Computed values

- ScSI (space group Pmmn, no. 59): an independent-particle absorption spectrum (r²SCAN+D4, shifted to HSE06's gap) (remark: by direct transitions alone, 0.19 eV above the indirect gap) absorption onset (α = 1 μm⁻¹) 2.89 eV
- KCdSb (space group P63/mmc): r²SCAN+rVV10 with independent particles and HSE06's gap, where absorption reaches 1 per μm absorption onset (α = 1 μm⁻¹) 0.85 eV
- SrTiCl₆ (space group R3̄, no. 148): r²SCAN+rVV10 with independent particles and HSE06's gap, where absorption reaches 1 per μm (remark: by direct transitions alone, 0.03 eV above the indirect gap) absorption onset (α = 1 μm⁻¹) 3.49 eV
- delafossite CuGaO₂ (space group R3̄m, no. 166): r²SCAN with independent particles and HSE06's gap, where absorption reaches 1 per μm (remark: by direct transitions alone, 2.00 eV above the indirect gap) absorption onset (α = 1 μm⁻¹) 4.45 eV
- Cs7S4I8 (space group C222), gap: own, wavelength: 589, thickness: 500: r²SCAN+rVV10 with independent particles and r²SCAN+rVV10's gap, where absorption reaches 1 per μm (remark: 0.64 eV above the gap) absorption onset (α = 1 μm⁻¹) 2.53 eV
- AgMgF₅ (space group P2₁/m, no. 11): r²SCAN with independent particles and HSE06's gap, where absorption reaches 1 per μm (remark: by direct transitions alone, 0.06 eV above the indirect gap) absorption onset (α = 1 μm⁻¹) 3.56 eV
- MgTiCl₆ (space group R3, no. 146): r²SCAN+rVV10 with independent particles and G0W0's gap, where absorption reaches 1 per μm absorption onset (α = 1 μm⁻¹) 4.44 eV
- 2H beta-GaSe: r²SCAN with independent particles and vdW-DF-cx's gap, where absorption reaches 1 per μm absorption onset (α = 1 μm⁻¹) 1.53 eV
- KGaS₂ (space group I4̄2d, no. 122), gap: HSE06, wavelength: 1064, thickness: 500: PBE with independent particles and HSE06's gap, where absorption reaches 1 per μm absorption onset (α = 1 μm⁻¹) 3.63 eV
- Cs₂P₃ (space group Fmmm, no. 69): r²SCAN+rVV10 with independent particles and HSE06's gap, where absorption reaches 1 per μm (remark: by direct transitions alone, 0.46 eV above the indirect gap) absorption onset (α = 1 μm⁻¹) 1.83 eV
- Ge₂SCl₂ (space group Cmcm, no. 63), gap: own, wavelength: 589, thickness: 500: r²SCAN with independent particles and r²SCAN's gap, where absorption reaches 1 per μm absorption onset (α = 1 μm⁻¹) 0.73 eV
- PaBO₄ (space group I4₁/amd, no. 141): an independent-particle absorption spectrum (r²SCAN, shifted to HSE06's gap) (remark: by direct transitions alone, 0.16 eV above the indirect gap) absorption onset (α = 1 μm⁻¹) 4.43 eV
- MgIn₂Te₄ (space group I4̄, no. 82): r²SCAN with independent particles and rev-vdW-DF2's gap, where absorption reaches 1 per μm absorption onset (α = 1 μm⁻¹) 1.13 eV
- KOCN (space group R-3m), gap: HSE06, wavelength: 532, thickness: 500: r²SCAN with independent particles and HSE06's gap, where absorption reaches 1 per μm (remark: 0.93 eV above the gap) absorption onset (α = 1 μm⁻¹) 6.62 eV
- TmAg2AsS4 (space group P2), gap: HSE06, wavelength: 589, thickness: 500: PBE with independent particles and HSE06's gap, where absorption reaches 1 per μm (remark: by direct transitions alone, 0.96 eV above the indirect gap) absorption onset (α = 1 μm⁻¹) 2.24 eV
- SnSO4 (space group Pnma): r²SCAN+rVV10 with independent particles and HSE06's gap, where absorption reaches 1 per μm (remark: by direct transitions alone, 0.24 eV above the indirect gap) absorption onset (α = 1 μm⁻¹) 5.51 eV